[WC] trigonal In5AlP4As2 (space group No. 156): theoretical energy gap = 0.34 eV
[DFT-HSE06] monoclinic Rb4SiCN4 (space group No. 12), on the lattice of K4SiCN4: theoretical energy gap = 2.64 eV
[GW (G0W0@HSE06)] monoclinic HfSnPtSe6 (space group No. 8): theoretical energy gap = 1.62 eV
[B1WC] KGaTe2 (space group I-42d): theoretical energy gap = 2.23 eV
[DFT-HSE06] tetragonal ordered Hg0.75Zn0.25S (space group No. 121): theoretical energy gap = 0.99 eV
[HISS+SOC] tetragonal Ba2Ag2SeTeCl2 (space group No. 99): theoretical energy gap = 2.50 eV
[LDA (VWN)] orthorhombic Ag3Sb (space group No. 59), +1.5% biaxial strain in the (010) plane: theoretical energy gap = 0.00 eV; vs expt.: unstrained Ag3Sb (phase not stated): band gap = 0 eV (metallic, no gap)
[DFT-HSE06] orthorhombic GaAl4PAs4 (space group No. 44), at 6 GPa: theoretical energy gap = 1.98 eV